We ran PBEsol on r2SCAN geometries on Au solute in cobalt disilicide in Fm-3m (chemical potentials bounded by the elemental phases or spontaneous vacancy formation, competing compounds not considered) (remark: not checked against measurements; a lower, disordered structure isn't counted; this route is in doubt) and found that its equilibrium activation energy of diffusion as an interstitial, from its most stable site (Co-rich) is 3.11 eV and its equilibrium activation energy of diffusion as an interstitial, from its most stable site (Si-rich) is 4.16 eV.
We ran r2SCAN on Al solute in nickel monosilicide in Pnma (chemical potentials bounded by the elemental phases or spontaneous vacancy formation, competing compounds not considered) (remark: not checked against measurements) and found that its equilibrium activation energy of diffusion as an interstitial, from its most stable site (Ni-rich) is 4.88 eV and its equilibrium activation energy of diffusion as an interstitial, from its most stable site (Si-rich) is 3.93 eV.